Calculated properties

[HSE12s] Sc₃Ge₂ [R3̄], neutral Sc vacancy (13-fold site), 30-atom cell: density of states within about 0.4 eV of the Fermi level = 0.389 states/eV per atom
[PBEsol] Mg₂SiO₄ [Cmc2₁], Mg-site Te (4-fold site), 1 in 20 (remark: doubtful: the cell isn't fully relaxed): calculated widest gap near the Fermi level = 2.214 eV, calculated gap between filled and empty levels = 2.214 eV [experimental value: undoped Mg2SiO4 (forsterite, Pnma): band gap 8.4 eV (single crystal)]
[BEEF-vdW] Pb₄NaCs₃ [P2₁/m], Pb-site Sn (5-fold site), 1 in 16 (remark: doubtful: it includes the strain energy of another functional's geometry): substitution energy = -0.11 eV
[r2SCAN+D3(BJ)-ATM] TaTe₃ [P2₁/m], neutral native Ta interstitial, 32-atom cell, Ta-rich (remark: doubtful: it includes the strain energy of another functional's geometry): defect formation energy = 1.16 eV
[HSE06] HfGeS [P4/nmm]: density of states within about 0.2 eV of the Fermi level = 0.136 states/eV per atom
[r2SCAN] PtMg₂SrGe [I4mm]: lattice constant a = 4.450 Å, lattice constant c = 11.35 Å
[HSE06] AlCu₂Ta(110) [P4mm], 4.0 Å film: calculated band gap = 0.00 eV
[r2SCAN+D3(BJ)] 4Hc-TaSe₂ [P6₃mc], Ta-site Ti (site 1 of 2), 1 in 16 (remark: doubtful: the cells may differ in a second way, such as a distortion that only some of them made, so their differences needn't come from the stated change): substitution energy = -0.79 eV